{"compound": "AgAu5Bi", "space_group": "P4/mmm", "method": "DFT (r2SCAN)", "Ag 4d orbital occupancy per atom": 9.9, "centre of gravity of the occupied Ag 4d states with respect to the Fermi energy [eV]": -4.55, "Au 5d orbital occupancy per atom": 9.7, "centre of gravity of the occupied Au 5d states with respect to the Fermi energy [eV]": -4.31, "Bi 6s orbital occupancy per atom": 1.9, "centre of gravity of the occupied Bi 6s states with respect to the Fermi energy [eV]": -11.03}
{"compound": "Sn₂Y₅Ge₂", "space_group": "No. 64", "method": "DFT (r2SCAN)", "Y 4d orbital occupancy per atom": 2.0, "centre of gravity of the occupied Y 4d states with respect to the Fermi energy [eV]": -1.86, "Sn 5s orbital occupancy per atom": 1.4, "centre of gravity of the occupied Sn 5s states with respect to the Fermi energy [eV]": -7.08, "Sn 5p orbital occupancy per atom": 3.2, "centre of gravity of the occupied Sn 5p states with respect to the Fermi energy [eV]": -1.62}